Calculated properties

With HSEsol, we obtain for a thin film exposing the (11-20) face of Sc<sub>2</sub>SnN (about 10 Å thick (on the ordered crystal's own axes)) a calculated E<sub>g</sub> of 0.0 eV.

With AM05, we obtain for Au substituting for Ni in VNi in P4/nmm (1 in 16) (remark: doubtful: it includes the strain energy of another functional's geometry) an energy of substitution of 0.7 eV.

With LDA, we obtain for Bi<sub>Mo</sub> in ordered W<sub>0.5</sub>Mo<sub>0.5</sub>STe in P2<sub>1</sub>/m (1 in 4) a D(E) averaged from about 0.4 eV below to about 0.4 eV above E<sub>F</sub> of 0.390 states/eV per atom.

With HISS, we obtain for HfTa<sub>4</sub>Nb<sub>2</sub>C<sub>7</sub> in P-1 a D(E) averaged from about 0.4 eV below to about 0.4 eV above E<sub>F</sub> of 0.232 states/eV per atom.

Calculations on a neutral Si-on-Co antisite in Y2RuCoSi2 in P-4m2 (24-atom cell, from the pure elements) with WC (remark: doubtful: it includes the strain energy of another functional's geometry) yield an E<sub>f</sub> of 1.1 eV.

Calculations on neutral V<sub>Sb</sub> (site 2 of 3) in Ca<sub>2</sub>Ni<sub>3</sub>AgSb<sub>4</sub> in P-4m2 (30-atom cell, from the pure elements) with HSE06 (remark: doubtful: it includes the strain energy of another functional's geometry) yield an E<sub>f</sub> of 1.2 eV.

Calculations on Ti<sub>8</sub>In<sub>2</sub>C<sub>3</sub>N<sub>3</sub> in P-3m1 with rev-vdW-DF2 yield a D(E) averaged from about 0.4 eV below to about 0.4 eV above E<sub>F</sub> of 0.352 states/eV per atom.

Calculations on neutral Pb<sub>Br</sub> (next to 3 Pb) in a sheet of CaPb<sub>2</sub>Br<sub>6</sub> (27-atom cell) with r2SCAN (remark: doubtful) yield a CBM depth below vacuum of 4.5 eV.

With r²SCAN+SOC, we obtain for Cs<sub>2</sub>TcBr<sub>4</sub>I<sub>2</sub>(101) surface in I4/mmm (12.4 Å film) a calculated E<sub>g</sub> of 0.0 eV.

Calculations on Cd substituting for Al (13-fold site) in Mn3Al9Si in P63/mmc (1 in 18) with r²SCAN+rVV10 (remark: doubtful: the moment doesn't fit the electron count, so bands are partly filled on this k-mesh) yield a total spin moment per cell of 10.77 Bohr magnetons and a largest on-site spin moment of 2.120 Bohr magnetons.

With Stillinger-Weber (force field), we obtain for ordered Hg<sub>0.4</sub>Zn<sub>0.6</sub>S<sub>0.4</sub>Te<sub>0.6</sub> in Imm2 a bulk modulus K of 67 GPa.

Calculations on Mg<sub>4</sub>Pd<sub>3</sub>Au in R-3m with r²SCAN+D3(BJ)-ATM yield a formation energy of -0.7 eV/atom.

With HSE06, we obtain for SrAuBi2 in P4/nmm a calculated E<sub>g</sub> of 0.0 eV.

With r²SCAN+SOC, we obtain for Ca<sub>4</sub>LaY<sub>3</sub>Te<sub>7</sub>S in P1 (close pair) (remark: doubtful: it includes the strain energy of another functional's geometry) an energy of the pair relative to the two isolated defects of -0.139 eV.

With HSE06, we obtain for Ca<sub>2</sub>NF(001) surface in Fd-3m (4.9 Å film) a specific surface energy of 0.6 J/m2.

Calculations on F<sub>O</sub> in Cu<sub>6</sub>ZnO<sub>8</sub> in I4/mmm (1 in 16) with WC (remark: doubtful: it includes the strain energy of another functional's geometry) yield an energy of substitution of -0.8 eV.

With EAM (force field), we obtain for Co2Cu5 in C2/m (remark: without LO-TO splitting) a highest phonon wavenumber at q = 0 (without LO–TO splitting) of 290 cm-1.

Calculations on NbCr(110) surface in Pm-3m (4.3 Å film) with r2SCAN yield a specific surface energy of 2.3 J/m2.

With r2SCAN, we obtain for Br<sub>At</sub> (2-fold site) in a sheet of LaAt<sub>3</sub> (1 in 24) a VBM depth below vacuum of 5.8 eV.

With r2SCAN, we obtain for neutral Al<sub>Cu</sub> (site 3 of 3) in Ti<sub>5</sub>Cu<sub>3</sub>Al<sub>2</sub> in P3m1 (40-atom cell) a D(E) averaged from about 0.4 eV below to about 0.4 eV above E<sub>F</sub> of 0.781 states/eV per atom.

With AM05, we obtain for the (001) surface of monoclinic wolframite-type CuWO4 in P2/c (5.0 Å film) (remark: not the ground state; doubtful) a work function Φ of 7.0 eV.

Calculations on CoCu<sub>3</sub> in C2/m with HISS yield a calculated E<sub>g</sub> of 0.0 eV.

Calculations on Pd<sub>2</sub>NiSn in P4/mmm with r2SCAN (remark: doubtful: the average over energy may be far from the value at the Fermi level itself, and can even change the other way) yield a D(E) averaged from about 0.4 eV below to about 0.4 eV above E<sub>F</sub> of 0.599 states/eV per atom.

Calculations on Hf<sub>Sc</sub> (11-fold site) in Sc<sub>6</sub>RuP<sub>2</sub> in P31m (1 in 18) with PET-OMat-S (machine-learned potential) yield an energy of substitution of 0.4 eV.